Computed values

Na₃AsS₃ (space group P2₁3), point defect N_S; r²SCAN with HSE06 band edges; unpaired-spin count for q = +2: 1; unpaired-spin count for q = +1: 0.00; unpaired-spin count for q = 0: 1; unpaired-spin count for q = -1: 0.00
MoSc₂O₆ (space group P4₂/mnm), (110)-oriented surface, top layer O, then 2 O, from the bulk band edges; r2SCAN meta-GGA; conduction band minimum below the vacuum level: 5.1 eV
RbBF₄ (space group Pnma), (100)-oriented surface, top layer Rb, then F; r2SCAN meta-GGA; occupied surface-state energy relative to the VBM: 0.28 eV; mean in-plane tensile surface stress: 0.0 N/m
Na3As-type Li₃P, point defect Cu_Li, 2b site (0, 0, 0.25), under growth conditions most favorable to the defect; r²SCAN with HSE06 band edges; E_form at the VBM (q = +2): 0.93 eV; E_form at the VBM (q = +1): 0.33 eV; E_form at the VBM (q = 0): 0.16 eV
MgGeP₂ (space group I4̄2d), point defect Co_Mg; r²SCAN with HSE06 band edges; zero-phonon transition energy for hole capture by the q = -1 defect: 1.41 eV; Franck–Condon shift for hole capture at charge -1: 0.20 eV; average phonon energy ⟨ħω⟩ for hole trapping at a defect of charge -1: 28 meV; lower bound on the HR factor for hole capture at charge -1: 7.3; classical activation barrier to radiationless hole capture at a centre of charge -1: 1.81 eV; photoluminescence peak energy for radiative recombination of a valence-band hole with the defect in charge state -1: 1.21 eV
orthorhombic Mo₂ZrO₈, (110)-oriented surface, top layer O, then O, O and Mo, from the bulk band edges; HSE06 hybrid DFT; IP: 10.1 eV
monoclinic MoMnSr₂O₆, (101̄)-oriented surface, top layer O, then O and O, from the bulk band edges; HSE06 hybrid DFT; conduction band minimum below the vacuum level: 3.7 eV
Mg₂BaP₂ (space group P3̄m1), Ba–Mg antisite pair, charge: 0; r²SCAN+rVV10; energy required to interchange two atoms on nearby lattice sites: 3.34 eV
Sr₆CaHfB₆O₁₈ (space group R3̄), point defect N_O, Wyckoff position 18f (0.04, 0.16, 0.38); r²SCAN with HSE06 band edges; unpaired-spin count for q = +1: 0.00; unpaired-spin count for q = 0: 1; unpaired-spin count for q = -1: 0.00
Ba3SrZn2 (space group P4mm); r²SCAN+rVV10; first-neighbor distance r(Sr–Zn): 3.38 angstrom; first-neighbor distance r(Ba–Zn): 3.44 angstrom
SrXe₃F₁₈P₂ (space group C2/m), (001)-oriented surface, top layer F, then F (out of Xe₂F), F₂P, F, F, 2 F, 2 Xe (out of Xe₂F), 2 F, Sr and 2 F, from the bulk band edges; HSE06 hybrid DFT; conduction band minimum below the vacuum level: 6.6 eV
Sr2SeCl2 (space group R-3m); HSE06 hybrid DFT; computed monolayer band gap: 4.55 eV
LiMgInMo3O12 (space group P-1), (001) surface, ending in 3 O over In, from the bulk band edges; HSE06 hybrid DFT; conduction band minimum below the vacuum level: 4.0 eV
La0.75Lu1.25O3 (space group Ia-3), random alloy; r2SCAN meta-GGA; average La–O nearest-neighbor distance: 2.41 angstrom; average Lu–O nearest-neighbor distance: 2.26 angstrom
FeSr₂SbO₆ (space group I4/m), (110)-oriented surface, top layer Sr₂O₂, then O, from the bulk band edges; HSE06 hybrid DFT; IP: 4.6 eV
α-Mg2V2O7 (space group P21/c), O vacancy, site 4e at 0.25 0.14 0.68; r²SCAN with HSE06 band edges (remark: further charges may be stable); 300 K emission peak width (FWHM) for capture of a VBM hole by the +1 charge state: 0.62 eV